Q: What does PBE give for the tantalum iridium silicide TaIrSi (F-43m, no. 216)?
A: The theoretical direct band gap is 1.43 eV.

Q: What does r2SCAN+U give for the chromium tin fluoride CrSnF6 (I4/mmm, no. 139)?
A: The D_calc is 3.53 g/cm^3.

Task: estimate the a learned potential, quasi-harmonic to first order, on a structure that the potential relaxed and DFT didn't result for TiBa2OF6 (Cc, no. 9).
Answer: mean linear thermal expansivity at room temperature calculated with a machine-learned force field (MLFF) 18.0 10⁻⁶/K, MLIP-predicted mode-averaged Gruneisen parameter at room temperature 1.44 and MLIP-predicted isochoric thermal pressure coefficient at room temperature 3.35 MPa/K

Task: estimate the r²SCAN result for the Fe-Co-Ni compound Fe4Co3Ni (R-3m, no. 166).
Answer: maximum local magnetic moment 2.95 μB, magnetization 2.22 T, absolute spin polarisation at the Fermi level 55 % and energetic preference for ferromagnetism over the lowest-lying alternative ordering 184 meV per magnetic atom

Q: What does r²SCAN give for VCaSiO5 (Cc, no. 9)?
A: The volume per atom is 11.3 Å³/atom.

Q: What does r2SCAN+U give for CaNi2O4 (I41/a)?
A: The magnetic moment is 0.00 Bohr magnetons per atom.

Task: estimate the a test of r2SCAN+U's magnetic order (no splitting calculated) result for CrF4 (chromium tetrafluoride) (P21/c, no. 14).
Answer: HSE06 mean altermagnetic band splitting 0.000 eV

Task: estimate the r2SCAN+rVV10 result for Na3GaF6 (R-3).
Answer: theoretical direct band gap 7.16 eV